Simulation summary

Calculations on CdZn$_2$In$_2$O$_6$ in R3m, No. 160 (+0.8% (11-20) biaxial strain) with GGA-PBE yield a m$_e$* of 0.12 m_e.
Calculations on smithsonite (ZnCO$_3$) in R-3c, No. 167 (+1% (0001) biaxial strain) with GLLB-SC yield a m$_e$* of 0.70 m_e.
Calculations on SiS2 in P6222 with GGA-PBE yield a m$_e$* of 0.31 m_e.
With r²SCAN, we obtain for GaBN$_2$ in Pmm2, No. 25 (keeping the AlBN$_2$ lattice) a m$_e$* of 0.50 m_e.
Calculations on SnSi$_2$O$_6$ in C2, No. 5 (-1.6% (001) biaxial strain) with revTPSS yield a m$_e$* of 0.57 m_e.
With SCAN, we obtain for ordered Ge$_{0.5}$Sn$_{0.5}$O$_2$ in P6$_3$, No. 173 a m$_e$* of 0.44 m_e.
Calculations on CdZn4S5 in P3m1 with GGA-PBEsol yield a m$_e$* of 0.18 m_e.
Calculations on Sc$_2$O$_2$S in P6$_3$/mmc, No. 194 (uniaxial [1-100] strain of +1.5%, laterally clamped) with rSCAN yield a m$_e$* of 0.80 m_e.
Calculations on In$_5$Cl$_9$ in R-3c, No. 167 (under 6 GPa pressure) with GGA-PBEsol yield a m$_e$* of 0.46 m_e.
Calculations on a sheet of SnPt$_2$S$_2$Te$_3$Se (uniaxially strained by +1.2% along a shortest lattice vector) with vdW-DF-cx yield a m$_e$* of 1.04 m_e.
With r²SCAN, we obtain for ThGeO4 in I41/a (-0.75% biaxial strain in the (001) plane) a m$_e$* of 0.68 m_e.
With GGA-PBE, we obtain for ordered CdSe$_{0.4}$Te$_{0.6}$ in I-4m2, No. 119 (under 3 GPa pressure) a m$_e$* of 0.06 m_e.
Calculations on TlTcO$_4$ in I4$_1$/a, No. 88 with GGA-PBEsol yield a m$_e$* of 1.15 m_e.
Calculations on a sheet of ScSbTe$_3$ with GGA-PBE yield a m$_e$* of 0.28 m_e.
Calculations on TiGeO$_4$ in Pmmm, No. 47 (uniaxial [100] strain of +2%, laterally clamped) with GGA-PBE yield a m$_e$* of 0.40 m_e.
With GGA-PBEsol, we obtain for In$_3$Al$_3$P$_5$As in P3m1, No. 156 (remark: doubtful) a m$_e$* of 0.16 m_e.
With GGA-PBEsol, we obtain for ordered Ca$_{0.5}$Sr$_{0.5}$SnO$_3$ in Amm2, No. 38 a m$_e$* of 0.21 m_e.
With PBE+D3(BJ), we obtain for NaAuClI in Pmm2, No. 25 a m$_e$* of 0.24 m_e.
Experiment gives WO3 (P21/c) an electron mass of 0.9 m_e (298 K, approximate value). With GGA-PBE, we obtain for WO3 in P4/nmm (remark: doubtful) a m$_e$* of 0.25 m_e.
Calculations on ordered Mg$_{0.4}$Zn$_{0.6}$O in Imm2, No. 44 (-1.5% (001) biaxial strain) with r2SCAN+D3(BJ) yield a m$_e$* of 0.28 m_e.
Calculations on CaLa2S4 in I-42d (+2% biaxial strain in the (001) plane, other dimensions held) with vdW-DF2 yield a m$_e$* of 0.69 m_e.
Calculations on BaSrCa2Sn2 in Pmn21 with GGA-PBEsol (remark: doubtful: the gap is so narrow that the bands may be inverted) yield a m$_e$* of 0.19 m_e.
Calculations on Y$_2$Al$_5$BN$_8$ in P3m1, No. 156 with GGA-PBE yield a m$_e$* of 0.33 m_e.
Calculations on HfGeO$_4$ in R-3m, No. 166 with r²SCAN yield a m$_e$* of 0.41 m_e.